ZnFeSnO4 [P4122] / r²SCAN+U / me* (DOS) 0.29 m0 / conduction-band effective DOS at 300 K 3.9e+18 cm⁻³ / gap to the next-higher conduction band in the same spin channel 2.18 eV / hole mass 6.5 m0 / hole density-of-states effective mass 5.2 m0 / effective density of states for holes at T = 300 K 3e+20 cm⁻³
CaIn2Te4 [I-4] / r²SCAN+rVV10 / me* (DOS) 0.49 m0 / conduction-band effective DOS at 300 K 8.6e+18 cm⁻³ / ΔE to next CB 0.47 eV / hole mass 1.7 m0 / hole density-of-states effective mass 4.3 m0 / effective density of states for holes at T = 300 K 2.3e+20 cm⁻³
Ba4SeS3 [P2/m] / r²SCAN+rVV10 / me* (DOS) 1.1 m0 / conduction-band effective DOS at 300 K 2.8e+19 cm⁻³ / ΔE to next CB 0.01 eV / hole mass 0.57 m0 / hole density-of-states effective mass 0.82 m0 / effective density of states for holes at T = 300 K 1.9e+19 cm⁻³
VWO4 [Pna21] / r²SCAN+U / me* (DOS) 2.0 m0 / conduction-band effective DOS at 300 K 7.3e+19 cm⁻³ / gap to the next-higher conduction band in the same spin channel 0.00 eV / separation between the spin-up and spin-down conduction band minima 0.74 eV / hole mass 1.5 m0 / hole density-of-states effective mass 1.2 m0
Y2Ag2Te3Se [Cm] / r²SCAN+rVV10 / me* (DOS) 1.0 m0 / conduction-band effective DOS at 300 K 2.5e+19 cm⁻³ / ΔE to next CB 0.26 eV / hole mass 0.42 m0 / hole density-of-states effective mass 0.41 m0 / effective density of states for holes at T = 300 K 6.5e+18 cm⁻³
Cu4Ga3AlSe8 [P1] / r2SCAN meta-GGA / me* (DOS) 0.11 m0 / conduction-band effective DOS at 300 K 8.8e+17 cm⁻³ / ΔE to next CB 1.29 eV / hole mass 0.71 m0 / hole density-of-states effective mass 0.80 m0 / effective density of states for holes at T = 300 K 1.8e+19 cm⁻³
C10H20O2 [P21] / r²SCAN+rVV10 / me* (DOS) 7.1 m0 / conduction-band effective DOS at 300 K 4.7e+20 cm⁻³ / ΔE to next CB 0.00 eV / hole mass 5.8 m0 / hole density-of-states effective mass 14 m0 / effective density of states for holes at T = 300 K 1.3e+21 cm⁻³
C10H8MnN14 [P-1] / r²SCAN+rVV10 / me* (DOS) 8.3 m0 / conduction-band effective DOS at 300 K 6e+20 cm⁻³ / gap to the next-higher conduction band in the same spin channel 0.00 eV / hole density-of-states effective mass 11 m0 / effective density of states for holes at T = 300 K 9.7e+20 cm⁻³ / energy separation to the next valence band of the same spin 0.02 eV